Calculated properties

Q: What does CCSD(T)//ωB97X-D3(BJ) give for the gas-phase insertion SiCl(CH3)3 + GeH2 → CH3GeH2SiCl(CH3)CH3?
A: The ΔH_rxn at 298 K is -154.1 kJ/mol.

Task: estimate the r2SCAN-D4//ωB97X-D3(BJ) result for the metathesis reaction NiCl2 + Ga(CH3)3 → Ni(CH3)Cl + Ga(CH3)2Cl in the gas phase (remark: not checked against measurements).
Answer: ΔH_rxn at 298 K 13.9 kJ/mol

Q: What does r2SCAN+rVV10 give for CoCp2 adsorbed on Si(111), with one CH3 on each top Si atom (coverage 0.87 per nm², intact)?
A: The deformation energy of the surface is 0.00 eV, the distortion energy of the adsorbate, E_dist,ads is 0.00 eV, the adsorbate-surface interaction energy relative to the deformed fragments is -0.37 eV and the Ec^nl contribution to E_ads is -0.30 eV.

Q: What does DFT-HSE06 give for an O vacancy with added H near the interface of amorphous HfO2 on amorphous In2O3 (5.4 Å into the amorphous HfO2 from interface 1) (remark: one site in one model; the defect moves or rebonds away from this site; a lower structure may be missing; the passivant doesn't stay bonded at the defect; includes a wider rearrangement of the stack; not checked against measurements)?
A: The binding energy relative to interstitial H 5.4 Å into amorphous HfO2, bound positive, Fermi level at the amorphous In2O3 valence band edge is 0.12 eV, the E_bind (> 0 if bound) relative to interstitial H 5.4 Å into amorphous HfO2, EF at mid-gap (a-In2O3) is 0.12 eV and the binding energy relative to interstitial H 5.4 Å into amorphous HfO2, bound positive, Fermi level at the amorphous In2O3 conduction band edge is 0.12 eV.

Task: estimate the RPBE-D3//r2SCAN+rVV10 result for SiMe3(NMe2) adsorbed on α-quartz SiO2(10-10) with 7.6 vicinal silanols per nm² (molecular adsorbate, areal density 0.76 nm⁻²) (remark: the same calculation in r2SCAN+rVV10 missed its lab check; at best metastable, as a reacted form is lower in r2SCAN+rVV10).
Answer: adsorption energy, defined as E(adsorbate/surface) − E(surface) − E(free adsorbate) -0.87 eV

Task: estimate the DFT (LDA) result for lanthanum-doped HfO2 in the polar Pca2_1 phase, La on 6.25% of cation sites with compensating V_O on 1.56% of O sites (biaxially strained (-2%) (001) film, single Hf30La2O63 SQS, coherent polarization reversal by exchange of the polar and nonpolar spacer layers) (remark: not checked against measurements).
Answer: ferroelectric switching barrier 68.5 meV per formula unit, E_reversed − E_initial (dopants fixed in place) 41.7 meV per formula unit and ferroelectric polarization Ps along c, half of the total reversal 2P_s 56.4 μC cm⁻²

Q: What does PBEsol on HSE06 geometries give for the (N_O–Sc_Zr) defect complex in m-ZrO2 (charge +1, spin 1/2, on the O site with 3 Zr at a mean 2.09 Å, about C1 symmetry, nucleus: Zr with 6 O at 2.06 to 2.27 Å and 1 N at 2.25 Å, 2.25 Å from the atom with the most spin)?
A: The CQ(⁹¹Zr) is 20.1 MHz and the Voronoi spin population of the atom is -0.001 electrons.

Task: estimate the r2SCAN+rVV10 result for S-doped wurtzite Zn0.67Mg0.33O (8.33% anion substitution) (zero external stress, single Zn32Mg16O44S4 SQS cell, lowest-lying free (unconstrained) switching path found, 48-f.u. cell).
Answer: average volume per cation in the transition-state structure 24.96 Å^3, c/a ratio in the transition-state geometry 1.599 and calculated energy gap (at the transition state) 2.0 eV

Task: estimate the DFT-r2SCAN result for cubic ZrN (Fm-3m) (uniaxial strain ⊥ (111), zero transverse strain).
Answer: minimum phonon frequency over q-points commensurate with a small supercell at a tensile strain of 15% (excluding acoustic modes at Γ, imaginary given as negative) 1.14 THz

Task: estimate the DFT-r2SCAN result for a Ga atom (neighbours O at 1.84, 1.84 and 1.87 Å; nearest metal Ga at 3.02 Å; 2.84 Å from the defect) with the most spin in its sphere at an O vacancy holding one H (charge 0; as H on metal; the missing O was bonded to 2 Ga and 2 Zn; nearest metals Zn at 1.8 Å, Ga at 2.1 Å, Zn at 2.6 Å, Ga at 2.8 Å and Zn at 3.1 Å) in amorphous ternary oxide containing gallium and zinc in a mole ratio of 1 to 1 (remark: not checked against measurements; a learned potential made the glass; it may ionize in a larger cell; this method's Ga and In couplings were 30 to 70% too small in two measured radicals; the isotropic part lacks core polarization; this form is never the stable one in HSE06).
Answer: isotropic ⁶⁹Ga hyperfine interaction A_iso 2422 MHz, smallest-magnitude principal value of the ⁶⁹Ga hyperfine tensor 2367 MHz, ⁶⁹Ga HFC tensor principal value of intermediate magnitude 2368 MHz and principal value of A(⁶⁹Ga) with the largest magnitude 2530 MHz

Task: estimate the B3LYP-D4/C-PCM with 12 explicit outer waters result for the [Ge(C2O4)2(OH)2]²⁻ anion in water (octahedral, singlet, ligand bound by 4 carboxyl O; ligand, in any protonation state: oxalate).
Answer: average Ge–O(carboxyl) bond length 1.957 Å, Ge–O(H) bond length (avg.) 1.828 Å, number of hydrogen bonds donated to outer-sphere water molecules 2 and number of HOH···solute hydrogen bonds from the outer waters 10

Q: What does HISS give for interstitial hydrogen close to the interface between HfO2 and GaN(0001) (z = 4.6 Å into the a-HfO2 from interface 2, GaN N face (000-1) against amorphous HfO2, coordination 1 O (q = +1) and 3 Hf (q = -1)) (remark: one site in one model; a metastable level in HSE06; the H stays a proton, with its electrons on the stack's own atoms; not converged with the cell's size; the same calculation in HSE06 missed its lab check)?
A: The 0/-1 CTL relative to the GaN VBM is 2.08 eV.